Calculated properties

| Formula | Case | Method | Remark | Segregation energy at the most stable site, relative to a substitutional site in bulk CoSi (negative = favorable segregation) [eV] |
|---|---|---|---|---|
| Cu_Co at the coincidence interface of B20 CoSi(001) with O-terminated α-quartz SiO₂(0001) | A = 1.54 nm² per solute, coincidence lattice of 8:7 surface meshes, azimuthal rotation 0°, SiO₂ strained by 2.9% and 1.8% | PBEsol | not checked against measurements; an idealized interface, with no sites tried inside the SiO2; the partner has distorted; the host has moments that may be an artifact; the interface was relaxed in a higher electronic state | -1.60 |